Q: What does r2SCAN give for AgInS2 (R3m)?
A: The shear modulus is 18 GPa and the elastic modulus is 49 GPa.

Task: estimate the r2SCAN+D4 result for Dy₂ScAlTeSe₅ (Cm, monoclinic).
Answer: shear modulus 38 GPa and elastic modulus 96 GPa

Task: estimate the r2SCAN result for Tl₂AlGe₃SiBO₁₂ (I4̄, tetragonal).
Answer: shear modulus 29 GPa and elastic modulus 74 GPa

Q: What does r2SCAN+rVV10 give for PdTe₄ (Pmna, orthorhombic)?
A: The shear modulus is 11 GPa and the elastic modulus is 31 GPa.

Q: What does r2SCAN give for Ca₅Y₃Cu₈O₁₆ (P4/mmm, tetragonal)?
A: The shear modulus is 65 GPa and the elastic modulus is 169 GPa.

Q: What does PBEsol give for ordered Hf₂In₀.₅Ga₀.₅C (P6̄m2, hexagonal)?
A: The shear modulus is 103 GPa and the elastic modulus is 250 GPa.

Task: estimate the r2SCAN+rVV10 result for ZnGa₄Sb₄Te (P1, triclinic).
Answer: shear modulus 32 GPa and elastic modulus 79 GPa

Q: What does r2SCAN+rVV10 give for ordered In₀.₈Ga₀.₂N (I4̄, tetragonal)?
A: The shear modulus is 63 GPa and the elastic modulus is 165 GPa.

Q: What does r2SCAN give for Cs₂Al₂CH₂Te₃ (P2/c, monoclinic)?
A: The shear modulus is 9 GPa and the elastic modulus is 23 GPa.

Q: What does r2SCAN give for Mg₂AlNbO₆ (R3, rhombohedral)?
A: The shear modulus is 106 GPa and the elastic modulus is 270 GPa.

Task: estimate the r2SCAN result for Ca2PtO4 (P-62m).
Answer: shear modulus 69 GPa and elastic modulus 177 GPa

Q: What does r2SCAN give for SrLaSn₂SiP₃S₁₂ (P1, triclinic)?
A: The shear modulus is 17 GPa and the elastic modulus is 42 GPa.

Task: estimate the r2SCAN result for Na₄Tl₄Al₆Si₆O₂₄BrF (P2, monoclinic).
Answer: shear modulus 29 GPa and elastic modulus 74 GPa

Task: estimate the r2SCAN result for ordered W₀.₅Mo₀.₅AlB (Amm2, orthorhombic).
Answer: shear modulus 158 GPa and elastic modulus 387 GPa

Task: estimate the r2SCAN+U result for ThVO₃ (Pnma, orthorhombic).
Answer: shear modulus 73 GPa and elastic modulus 191 GPa

Task: estimate the r2SCAN result for K2Sn2O3 (I213).
Answer: shear modulus 19 GPa and elastic modulus 46 GPa

Task: estimate the r2SCAN+rVV10 result for Hg₂ZnS₃ (Imm2, orthorhombic).
Answer: shear modulus 19 GPa and elastic modulus 51 GPa

Q: What does r2SCAN+rVV10 give for MgIn₂P₄ (I4̄2d, tetragonal)?
A: The shear modulus is 29 GPa and the elastic modulus is 75 GPa.

Task: estimate the r2SCAN result for Zr2Fe (I4/mcm).
Answer: shear modulus 18 GPa and elastic modulus 52 GPa

Q: What does r2SCAN+U give for MnV2F6 (P42/mnm)?
A: The shear modulus is 30 GPa and the elastic modulus is 82 GPa.

Q: What does PBEsol give for hexagonal tungsten carbide?
A: The shear modulus is 296 GPa and the elastic modulus is 715 GPa.
Experiment gives it a shear modulus of 270 GPa (ceramic, typical value) and a Young's modulus of 720 GPa (298 K).

Q: What does r2SCAN give for pentavanadium octasulfide (V₅S₈) (C2/m, monoclinic)?
A: The shear modulus is 37 GPa and the elastic modulus is 90 GPa.

Task: estimate the r2SCAN result for Ca₂Ga₂O₅ (Ima2, orthorhombic).
Answer: shear modulus 69 GPa and elastic modulus 178 GPa

Q: What does r2SCAN+rVV10 give for Mg₃Si₂O₅(OH)₄ (P31m, trigonal)?
A: The shear modulus is 36 GPa and the elastic modulus is 93 GPa.
In the lab, Mg3Si2O5(OH)4 (chrysotile) shows a Young's modulus of 160 GPa (asbestos fibres, tensile, along fibre axis).